We ran r²SCAN on the Al(Ti) defect in anatase (TiO2) (net spin 1 μB at charge 0 and 0 μB at charge -1) (remark: the same atoms are lower as another defect; the host also self-traps holes; such energies were too low in their lab check) and found that its vertical absorption energy for exciting a valence band electron to the defect at charge 0 is 1.28 eV.
When a Ga atom (bonded to 4 O; 3.29 Å from the defect) at an O vacancy holding two H (charge +2; as one H on metal and a hydroxyl; the missing O was bonded to 1 Ga and 3 Zn; nearest metals Ga at 1.6 Å, Zn at 2.1 Å, Zn at 2.1 Å, Zn at 2.6 Å and In at 3.4 Å) in amorphous In-Ga-Zn-O (In:Ga:Zn = 1:3:6) is calculated with r²SCAN (remark: such values missed their lab check; a learned potential made the glass; the sign means little, as η is near 1), the gallium-71 quadrupolar coupling C_Q is -12.8 MHz and the quadrupolar asymmetry parameter ηQ is 0.94.
When the Tc(Al) defect in alpha-Al2O3 (net spin 2 μB at charge 0 and 1 μB at charge -1) is calculated with DD-r2SCAN (remark: such values missed their lab check), the photoluminescence linewidth at 0 K for recombination of a conduction-band electron with the defect in charge state 0 is 0.74 eV and the emission FWHM at 0 K for hole capture in charge state -1 is 0.74 eV.
We ran DD-PBE0 on HSE06 geometries on the Ti(i) defect in GaAs (charge +2, spin 1, about C3v symmetry, nucleus: Ga with 4 As at 2.38 to 2.56 Å and 1 Ti at 2.66 Å, 2.66 Å from the atom with the most spin, mean of 3 alike) (remark: the isotropic part lacks core polarization) and found that its Fermi contact term for ⁶⁹Ga is -16.5 MHz and its b(⁶⁹Ga) (axial hf term, A∥ = a + 2b) is 3.78 MHz.
We ran HSE06 on r2SCAN geometries on amorphous MgAl2O4 with one added Ni atom (charge +3, Fermi level at mid-gap, mean over cells' lowest sites) (remark: not checked against measurements; a learned potential made the glass; charge or spin leaves the guest in some cells) and found that its E_sol (ref. free Ni atom) is 0.01 eV.
We ran PBEsol on r2SCAN geometries on the Zn(Mo) defect in Mo3Al (Pm-3n) (rich limits set by the pure elements or spontaneous vacancies, ignoring other compounds) (remark: not checked against measurements) and found that its dissolution energy of Zn from bulk Zn (Mo-rich) is 1.65 eV and its dissolution energy of Zn from bulk Zn (Al-rich) is 1.33 eV.
We ran RPBE//rev-vdW-DF2 on the reaction Rh(CH2CHCHCH2)* + O* → Rh* + CH2CHCH(CH2)O* on Rh(100) (remark: this method puts whole depositions too far uphill) and found that its reaction energy with each species adsorbed separately is 0.75 eV.
When *Hf(NH)F4 → *Hf(NH)F3 + *F on the Hf/N-terminated HfN(100) facet is calculated with RPBE//rev-vdW-DF2, the forward barrier Ea,fwd, referenced to the adsorbed reactant is 1.25 eV.
When Al on Ga's site next to Li on Ga's site in wurtzite GaN (P63mc) (net spin 2 μB at charge 0 and 1 μB at charge -1) is calculated with HSE06 (remark: such values missed their lab check), the effective harmonic phonon energy of the q = 0 potential energy curve in the 0/-1 configuration coordinate diagram is 34 meV, the relaxation energy in charge state -1, from the equilibrium geometry of charge state 0 is 0.66 eV, the HR factor, q = -1, starting at the q = 0 geometry is 14 and the effective harmonic phonon energy of the q = -1 potential energy curve in the 0/-1 configuration coordinate diagram is 42 meV.
When magnesium-doped Hf0.5Zr0.5O2 in the polar Pca2_1 phase, Mg on 6.25% of cation sites with compensating V_O on 3.12% of O sites ((111) film at -2% biaxial strain, one quasi-random Hf15Zr15Mg2O62 cell) is calculated with r2SCAN+rVV10, the density ρ is 8.055 g/cm³ and the effective polar-mode frequency is 304 cm^-1.
We ran r2SCAN ΔSCF on a Zn atom (neighbours O at 1.93, 1.95, 1.97 and 2.06 Å; nearest metal Zn at 2.98 Å; 2.24 Å from the defect) at an O vacancy (charge +2; the missing O was bonded to 1 Ga and 3 Zn; nearest metals Ga at 1.8 Å, Zn at 2.2 Å, Zn at 2.3 Å, Zn at 2.3 Å and Zn at 3.1 Å) in amorphous gallium-zinc oxide (1:2 Ga:Zn) (remark: not checked against measurements; a learned potential made the glass; without the cell's charged background, about 0.2 eV higher per unit of positive charge) and found that its Zn 2p core-level binding energy shift relative to the Zn average in the defect-free film is 0.51 eV.
When bond scission in Ti(CH3)Cl3* giving TiCl3* and CH3* on the Al-terminated (110) facet of Al3Ti bearing 17.1 Al adatoms per nm² (1.4 nm² cell) is calculated with RPBE//rev-vdW-DF2 (remark: the path may rise further; only an estimate, as no saddle converged; the reactant is unbound in this method, so this means little), the forward barrier Ea,fwd, referenced to the adsorbed reactant is 0.28 eV.
We ran HISS on N substituting for O, with H added, near the a-HfO2/a-InGa3Zn2O8 interface (2.3 Å into the amorphous InGa3Zn2O8 from interface 1) (remark: one site in one model; a metastable level in HSE06; the same calculation in HSE06 missed its lab check) and found that its thermodynamic transition level ε(+2/+1) relative to the valence band maximum of amorphous InGa3Zn2O8 is 2.80 eV and its thermodynamic transition level ε(+1/0) relative to the valence band maximum of amorphous InGa3Zn2O8 is 1.30 eV.
We ran r²SCAN on an O atom (bonded to 4 In; 3.66 Å from the defect) at interstitial H (charge -1; as a hydroxyl; nearest metals In at 2.5 Å, In at 2.5 Å, Ga at 2.5 Å, Ga at 2.6 Å and In at 2.6 Å) in amorphous indium-gallium oxide (1:2 In:Ga) (remark: not checked against measurements; a learned potential made the glass; metals trap two of the electrons, and in HSE06 such forms are almost never as stable as charge +1; without the cell's charged background, about 0.2 eV higher per unit of positive charge; with the core hole its sign may differ) and found that its initial-state oxygen 1s core-electron binding energy minus its mean value in the film without defects is -0.22 eV and its initial-state O 1s core-level shift (CLS) from the same atom's binding energy in the pristine structure is 0.03 eV.
We ran HSE06 on r2SCAN geometries on a Zn atom (neighbours O at 1.91, 2.01 and 2.05 Å; H at 1.64 Å; nearest metal Ga at 3.00 Å; 1.64 Å from the defect) at an O vacancy with one H 2.1 Å away (charge -1; as H on metal; the missing O was bonded to 1 In, 1 Ga and 1 Zn; the metals nearest to the vacant site are Zn at 1.5 Å, Ga at 1.6 Å, In at 2.4 Å, Ga at 3.1 Å and Zn at 3.3 Å) in amorphous In-Ga-Zn-O (In:Ga:Zn = 1:3:2) (remark: such values missed their lab check; a learned potential made the glass; the structure isn't a minimum in HSE06; metals trap two of the electrons, and in HSE06 such forms are almost never as stable as charge +1) and found that its ⁶⁷Zn C_Q is -24.0 MHz and its quadrupolar asymmetry parameter ηQ is 0.66.
We ran PBEsol ΔSCF on r2SCAN+rVV10 geometries on a surface Ge atom (bonded to 3 Ge, and to Cl of the adsorbate; 0.6 Å below the adsorbate-free surface's top heavy atom; one of 2 alike) beside the adsorbed product of the step ZrCl4 → ZrCl3* + Cl* on clean Ge(100)-p(2×2) with buckled dimers (coverage 0.78 per nm²) (remark: its lab check passed, but had no case like this; a 3p hole stands in for the 3d one; the product may have lower forms) and found that its EB(Ge 3d5/2) (adsorbate-free surface E_vac = 0, calibrated to one experimental line) is 34.18 eV and its ΔEB(Ge 3d5/2) relative to the substrate line is 0.36 eV.
When a Ga atom (bonded to 4 O; 3.30 Å from the defect) at interstitial H (charge -1; as a hydroxyl; nearest metals In at 2.5 Å, In at 2.5 Å, Zn at 2.9 Å, In at 2.9 Å and Zn at 3.0 Å) in amorphous In-Ga-Zn-O (In:Ga:Zn = 2:1:3) is calculated with LAK on r2SCAN geometries (remark: such values missed their lab check; a learned potential made the glass; metals trap two of the electrons, and in HSE06 such forms are almost never as stable as charge +1; includes a lasting rearrangement of the glass; the sign means little, as η is near 1), the gallium-71 quadrupolar coupling C_Q is -12.8 MHz.
We ran PBEsol ΔSCF on r2SCAN geometries on a Hf(Si)-P(Si) pair in beta-Si3N4 (charge +1, atom: Hf with 5 N at 1.98 to 2.78 Å, part of the defect) (remark: such values missed their lab check, which had only other elements; the frozen core may make Hf's shifts 10 to 20% too large) and found that its Hf 4f binding energy minus that of hafnium substituting for silicon in charge state 0 is 0.64 eV.
We ran r2SCAN+rVV10 on a single Y adatom on Mo(110) and found that its closest Mo separation at the diffusion saddle point (lowest-barrier hop) is 2.77 Å, its height above the topmost atom of the clean surface at the saddle point of the lowest-barrier hop is 2.32 Å, its Bader charge at the saddle point for the most favorable hop is 1.22 e and its abs(ms) of the adatom from Hirshfeld partitioning, saddle point of the lowest-barrier hop is 0.00 μ_B.
When Pd on Ni's site in amorphous Ni50Ta50 (mean over sites) is calculated with RPBE on r2SCAN geometries (remark: not checked against measurements; a learned potential made the glass; only 2 sites gave a value; sites were chosen for an easy hop of the host's atom), the binding energy to a neighboring Ni vacancy (positive = attractive) is 0.18 eV and the energy barrier for hopping into an adjacent Ni vacancy is 1.35 eV.
We ran harmonic transition-state theory on optB88-vdW//rev-vdW-DF2 on the elementary step ZrF4(ads) + H(ads) → ZrF3(ads) + HF(ads) on Si-terminated ZrSi2(021) with axes c < a < b (remark: the same calculation in rev-vdW-DF2 missed its lab check on barriers; the path's real top is probably higher; only an estimate, as no saddle converged) and found that its log10 of the forward rate constant in s⁻¹ at 200 °C, per site at unit coverages is -7.8, its log10 of the forward rate constant in s⁻¹ at 300 °C, per site at unit coverages is -3.8, its log10 of the forward rate constant in s⁻¹ at 400 °C, per site at unit coverages is -1.0 and its lg(k_rev/s⁻¹) at 300 °C, site-normalised, unit coverages is 8.7.
When the reactant complex of the gas-phase protolysis Nb((CH3)3CN)(N(CH3)2)3 + N2H4 → Nb((CH3)3CN)(N(CH3)2)2(NH2NH) + HN(CH3)2 (singlet) is calculated with ωB97X-D3(BJ), the ΔS with respect to the free reactants at 298 K and 1 bar is -168.2 J/(mol K) and the Σq_Hirshfeld (atoms of reactant 1) is -0.14 e.
We ran RPBE on rescaled PBEsol geometries on the In impurity on the (111) surface of Ir (Fm-3m) (unreconstructed, with the B step (close-packed, with a triangular microfacet), on the vicinal (332) surface with terraces 12.5 Å wide, one In per 8.1 Å of step, relative to In in place of a top-layer Ir atom in the terrace's middle) (remark: not checked against measurements) and found that its site energy for substitution of a step-edge Ir atom is -0.56 eV, its site energy of the solute embedded in the lower terrace in place of a top-layer iridium atom at the step foot is 1.30 eV, its site energy of the solute adsorbed at the step, with a bulk reservoir for the extra iridium atom is -0.36 eV and its site energy of the solute adsorbed on the terrace, with a bulk reservoir for the extra iridium atom is 0.16 eV.
We ran CCSD(T)//ωB97X-D3(BJ) on gaseous BCl3(NMe3) (name: trichloro(trimethylamine)boron) (remark: not checked against measurements; the ion is at best metastable) and found that its VDE (fragmented anion, loosely held together) is 1.86 eV.
When the pre-reactive complex for gas-phase ligand exchange between Ta(CH3)2Cl3 and Al(CH3)3 to form Ta(CH3)3Cl2 and Al(CH3)2Cl (singlet) is calculated with ωB97X-D3(BJ), the Ta–Cl distance (bond broken in the reaction) is 2.38 Å, the MBO of the Ta–Cl bond that breaks in the reaction is 0.90, the Al–C distance (bond broken in the reaction) is 1.97 Å, the MBO of the Al–C bond that breaks in the reaction is 1.04, the Ta–C distance (bond formed in the reaction) is 4.27 Å and the Mayer bond order of the new Ta–C bond made by the reaction is 0.00.
When a Zn atom (bonded to 4 O; to 5 O without the defect; 3.64 Å from the defect) at an O vacancy holding one H (charge -1; as H on metal; the missing O was bonded to 1 In, 1 Ga and 1 Zn; nearest metals Zn at 1.5 Å, Ga at 1.8 Å, In at 2.0 Å, Ga at 2.7 Å and Zn at 3.5 Å) in amorphous In-Ga-Zn-O (In:Ga:Zn = 2:1:1) is calculated with r²SCAN (remark: such values missed their lab check; a learned potential made the glass; the structure isn't a minimum in HSE06; it may ionize in a larger cell; metals trap two of the electrons, and in HSE06 such forms are almost never as stable as charge +1), the ⁶⁷Zn C_Q is -25.0 MHz and the quadrupolar asymmetry parameter ηQ is 0.35.
When antimony at the coincidence-lattice interface of copper (111) with the nitrogen-terminated (111) face of TiN (one solute atom per 0.66 nm², matched at 4:3 surface cells, rotated by 30°, TiN strained by -2.4% and -2.4%) is calculated with PBEsol (remark: the same calculation in r2SCAN missed its lab check; an idealized interface, with no sites tried inside the TiN), the Δ(2γ_int) per solute atom in the Rice-Wang model, solute on the Cu fracture surface (negative = embrittling) is -1.89 eV.
We ran PBEsol on HSE06 geometries on a Te(Si)-Te(Si) pair in Si (charge +1, spin 1/2, about C3v symmetry, nucleus: Si with 3 Si at 2.33 to 2.34 Å and 1 Te at 2.57 Å, with the most spin, mean of 3 alike) (remark: probably depends on the cell's size) and found that its Voronoi atomic spin population ρ is 0.066 electrons.
We ran HSE06 on r2SCAN geometries on an O atom (bonded to 1 In and 3 Zn; 3.84 Å from the defect) at an O vacancy with one H 3.4 Å away (charge -1; as H on metal; the missing O was bonded to 4 Zn; the metals nearest to the vacant site are In at 1.8 Å, Zn at 1.9 Å, Zn at 1.9 Å, Zn at 2.7 Å and Zn at 3.1 Å) in amorphous indium-zinc oxide (1:3 In:Zn) (remark: such values missed their lab check; a learned potential made the glass; it may ionize in a larger cell; metals trap two of the electrons, and in HSE06 such forms are almost never as stable as charge +1) and found that its ¹⁷O quadrupole coupling constant (C_Q) is 3.12 MHz.
We ran RPBE on rescaled r2SCAN geometries on a suspended (111)-oriented film, 0.49 nm in thickness, of Nb3Al (Pm-3n) (7 atomic layers, both faces Al-terminated, 300 K, current along [10-1]) (remark: not checked against measurements; very sensitive to the Fermi level) and found that its ballistic-limit G/W is 2.65 G₀/nm, its area-specific ballistic conductance G_bal/A is 0.417 ×10¹⁵ S/m², its specific ballistic conductance (G/A) divided by its bulk value is 0.422 and its CRTA conductivity divided by the bulk value at identical τ is 0.378.
When Ta dissolved in TiSi (Pnma) (rich limits set by the pure elements or spontaneous vacancies, ignoring other compounds) is calculated with optB86b-vdW on r2SCAN geometries (remark: the same calculation in r2SCAN missed its lab check), the Q (V_Ti mechanism, equilibrium, Ti-rich, from the most stable site) is 7.02 eV and the activation energy for Ti-vacancy-mediated diffusion at equilibrium under Si-rich conditions, referenced to the most stable site is 5.48 eV.
When a Ga atom (bonded to 4 O; 3.42 Å from the defect) at interstitial H (charge +1; as a hydroxyl; nearest metals Ga at 2.5 Å, Ga at 2.5 Å, Ga at 2.6 Å, Ga at 2.8 Å and Ga at 2.8 Å) in Ga2O3 in the amorphous phase is calculated with r²SCAN (remark: not checked against measurements; a learned potential made the glass; without the cell's charged background, about 0.2 eV higher per unit of positive charge; with the core hole its sign may differ), the initial-state gallium 1s core-electron binding energy minus its mean value in the film without defects is -0.24 eV and the initial-state Ga 1s core-level shift (CLS) from the same atom's binding energy in the pristine structure is 0.06 eV.